First-principles data

amorphous InGaZnO4 (cooled at 3 K/ps), O atom (bonded to 2 In, 1 Ga and 1 Zn; 3.32 Å from the defect) at interstitial H (charge -1; as H on metal; nearest metals In at 1.8 Å, Ga at 2.1 Å, Ga at 2.6 Å, Ga at 2.8 Å and Ga at 2.8 Å) by LAK on r2SCAN geometries (remark: such values missed their lab check; a learned potential made the glass; usually not the lowest form at this charge; includes a lasting rearrangement of the glass) => electric quadrupole coupling constant C_Q of the O-17 nucleus -3.10 MHz
a-Al2O3 (7.2 OH/nm²), reaction [C2H5O]* + Mo(CO)6 → [C2H5O]Mo(CO)5* + CO at a full inhibitor layer of ethanol (bound by EtOH + OH* → C2H5O* + H2O; 5.4 per nm²), less one molecule per cell,, supercell area of 1.11 nm² by HSE06-D3(BJ)//r2SCAN+rVV10 (remark: not checked against measurements; one patch of a glass that a learned potential made; the slab has a lower form) => saddle-point energy relative to the isolated reactants 1.09 eV, energy barrier with respect to the adsorbed state 1.89 eV, reaction energy to the adsorbed products, relative to the separated reactants 0.46 eV, overall reaction energy, separated reactants to separated products 0.47 eV